Simulation summary

Q: What does WC give for Pd<sub>2</sub>PtCd<sub>2</sub>O<sub>8</sub> [C2/m, monoclinic] (on the lattice of Pd2PtZn2O8)?
A: The computed min. direct gap is 1.381 eV.

Q: What does MACE-MPA-0 (machine-learned potential) give for Al5PBi2Sb2 [I-4m2]?
A: The wavenumber of the lowest-lying optical phonon at the Brillouin zone centre (negative if imaginary) is 43.01 cm^-1.

Q: What does r2SCAN meta-GGA give for ScAlTa<sub>2</sub>O<sub>8</sub> [I-4, tetragonal]?
A: The directionally averaged hole effective mass (harmonic mean) is 1.458 m_e.

Task: estimate the DFT (PBEsol) result for CaZrTi<sub>2</sub>O<sub>7</sub> [C2, monoclinic].
Answer: electron effective mass m* 2.58 m_e

Q: What does HSE06 hybrid DFT give for NbTi<sub>2</sub>SiC<sub>4</sub> [P3m1, trigonal]?
A: The average DOS within approximately ±0.2 eV of the Fermi level is 0.357 states/eV per atom.

Q: What does SevenNet-0 (machine-learned potential) give for AgSnBi [P-43m]?
A: The maximum phonon frequency at Γ (simulation cell) is 115.8 cm^-1 and the total energy with respect to the F-43m-ordered phase is -4.401 meV/atom.

Q: What does MACE-MPA-0 (machine-learned potential) give for Co<sub>3</sub>Ni<sub>3</sub>Cu<sub>2</sub> [Pmn2<sub>1</sub>, orthorhombic] (+0.75% shear strain between [010] and [100])?
A: The energy relative to the unstrained structure is 0.128 meV/atom and the τ<sub>shear</sub> is 0.492 GPa.

Q: What does PET-OMat-S (machine-learned potential) give for Ir<sub>2</sub>Pt<sub>3</sub> [R-3m, rhombohedral]?
A: The compression modulus is 267 GPa.

Q: What does DFT (PBEsol) give for Ta<sub>6</sub>S [P-1, triclinic]?
A: The average DOS within approximately ±0.4 eV of the Fermi level is 0.647 states/eV per atom, the Voigt–Reuss–Hill shear modulus is 80.35 GPa, the E<sub>VRH</sub> is 214.0 GPa, the Poisson's ratio (Hill) is 0.332, the longitudinal wave velocity of the polycrystalline aggregate is 4.539 km/s and the v<sub>t</sub> (polycrystal) is 2.278 km/s.

Task: estimate the DFT (PBEsol) result for TiCrIr6 [P-6m2, hexagonal].
Answer: wavenumber of the lowest-lying optical phonon at the Brillouin zone centre (negative if imaginary) 90.74 cm^-1

Task: estimate the r2SCAN meta-GGA result for Ni<sub>7</sub>PtSn<sub>8</sub> [P-3m1, trigonal] (-1.5% uniaxial strain along [1-100]).
Answer: average DOS within approximately ±0.4 eV of the Fermi level 0.437 states/eV per atom, energy relative to the unstrained structure 1.343 meV/atom and uniaxial stress (+ tensile, − compressive) -1.717 GPa

Q: What does PBEsol+SOC give for USn [R-3m, rhombohedral]?
A: The magnetic moment per atom is 0.93 μ_B/atom.

Task: estimate the DFT (PBEsol) result for Cu<sub>5</sub>FCl<sub>4</sub> [I4/mmm, tetragonal].
Answer: computed bandgap energy 0.00 eV

Task: estimate the DFT (PBEsol) result for Mn2Mo3Pt2Ni3 [P4/mmm].
Answer: unit cell dimension a 2.677 Å, unit-cell parameter c 18.44 Å, density 12.11 g/cm^3, average nearest-neighbor distance 2.588 Å, shortest Mo–neighbor distance in the first coordination shell 2.611 Å and longest Mo bond length in the first coordination shell 2.765 Å

Task: estimate the r2SCAN meta-GGA result for Lu<sub>2</sub>NiGa [P4/mmm, tetragonal].
Answer: V/N 19.4 A^3/atom

Task: estimate the rev-vdW-DF2 result for TiNb3O8 [P-3m1].
Answer: V/N 12.6 A^3/atom

Q: What does r2SCAN meta-GGA give for LaTaO<sub>4</sub> [Cmc2<sub>1</sub>, orthorhombic]?
A: The E<sub>f</sub> is -3.56 eV/atom.

Q: What does DFT-LDA give for Ag<sub>2</sub>HgSiSeTe<sub>3</sub> [Cm, monoclinic]?
A: The V/N is 28.5 A^3/atom.

Q: What does r2SCAN meta-GGA give for CrCo2PtN [P4/mmm] (remark: doubtful)?
A: The V/N is 11.4 A^3/atom.

Task: estimate the DFT (PBEsol) result for CoNi3SiGe [P3m1] (at 9 GPa).
Answer: average DOS within approximately ±0.2 eV of the Fermi level 0.547 states/eV per atom

Q: What does WC give for HgCuBrI [P3m1]?
A: The V/N is 30.6 A^3/atom.

Q: What does DFT (PBEsol) give for Hg<sub>3</sub>Zn<sub>2</sub>S<sub>5</sub> [I-4m2, tetragonal] (+0.5% uniaxial strain along [001])?
A: The computed bandgap energy is 0.21 eV.

Q: What does MACE-MPA-0 (machine-learned potential) give for MoCr2Ge [Ama2] (-3% biaxial strain in the (010) plane, other dimensions held)?
A: The energy relative to the unstrained structure is 42.46 meV/atom and the mean biaxial stress (tension positive) is -19.37 GPa.

Q: What does r2SCAN meta-GGA give for AgIn2AsS2 [I-4m2] (remark: doubtful: the gap is so narrow that the bands may be inverted)?
A: The directionally averaged hole effective mass (harmonic mean) is 0.125 m_e.

Q: What does rev-vdW-DF2 give for HNiSe2 [Pmn21]?
A: The computed bandgap energy is 0.00 eV.

Q: What does SG4 give for Hg<sub>2</sub>SiS<sub>4</sub> [I-42m, tetragonal]?
A: The compression modulus is 34 GPa.

Task: estimate the r2SCAN meta-GGA result for In<sub>2</sub>ScBN<sub>4</sub> [R3m, rhombohedral].
Answer: V/N 13.0 A^3/atom

Q: What does DFT-LDA give for ScFeC<sub>2</sub> [Amm2, orthorhombic] (-0.8% biaxial strain in the (001) plane)?
A: The mean biaxial stress (tension positive) is -2.458 GPa.

Task: estimate the HSE06+D3 result for C13H16Ru [P212121] (at 2 GPa).
Answer: computed bandgap energy 4.22 eV

Task: estimate the HSE06 hybrid DFT result for HfBi<sub>2</sub>Sb [Cmc2<sub>1</sub>, orthorhombic].
Answer: average DOS within approximately ±0.2 eV of the Fermi level 0.458 states/eV per atom

Task: estimate the GFN1-xTB (tight binding) result for TaNb<sub>10</sub> [C2/m, monoclinic].
Answer: V/N 18.8 A^3/atom

Q: What does r2SCAN+D3(BJ) give for C10H6As4O4 [Fmmm] (-1.2% biaxial strain in the (001) plane)?
A: The average DOS within approximately ±0.4 eV of the Fermi level is 0.056 states/eV per atom.